Crystal; Symmetry; Method; Modulus of elasticity in shear [GPa]; Elastic modulus [GPa]
LaTiF7; Pmmn; r²SCAN+rVV10; 28; 69